DFT results

Crystal; Symmetry; Theory; Single-crystal elastic constant C44 [GPa]; Hill-averaged Poisson ratio; Longitudinal sound velocity vl (polycrystalline) [km s⁻¹]; Transverse elastic wave velocity in the polycrystal [km s⁻¹]; Debye temperature from elastic wave velocities [K]
AlCu₃Pt₄; I4/mmm, #139; MACE-MPA-0 (machine-learned potential); 97.60; 0.339; 4.307; 2.127; 295.4
kesterite copper zinc silicon sulfide; I4̄, #82; PET-MAD-S 1.6 (machine-learned potential); 45.96; 0.319; 5.536; 2.854; 363.5
MgHg₂Te₃; I4/mmm, #139; MACE-MPA-0 (machine-learned potential); 8.86; 0.266; 2.178; 1.230; 131.6
Zn₃FeZr₂; P6₃/mmc, #194; MACE-MPA-0 (machine-learned potential); 66.53; 0.305; 4.921; 2.606; 344.3
zinc metaborate; I4/m, #87; MACE-MPA-0 (machine-learned potential); 10.71; 0.168; 5.101; 3.223; 482.3
Mn5Ga2C3; R-3m; MACE-MPA-0 (machine-learned potential); 74.30; 0.224; 5.634; 3.359; 507.6
ordered HgS₀.₇₅Se₀.₂₅; P4̄m2, #115; MACE-MPA-0 (machine-learned potential); 20.96; 0.363; 2.990; 1.388; 153.1
Zn₅Cd₂S₇; R3m, #160; PET-OMat-S (machine-learned potential); 23.90; 0.309; 4.834; 2.543; 303.0
Ba3LaCu4; P4/mmm; PET-OMat-S (machine-learned potential); 9.32; 0.326; 2.755; 1.400; 151.8
ZnNiPd6; P4/mmm; MACE-MPA-0 (machine-learned potential); 79.99; 0.346; 4.530; 2.197; 299.8
Cu₃Pt₂Co₂; I4mm, #107; EAM (force field); 83.56; 0.351; 4.088; 1.958; 283.9
Sn₃As₂Se₆; P3̄, #147; PET-MAD-S 1.6 (machine-learned potential); 20.58; 0.326; 3.120; 1.585; 173.5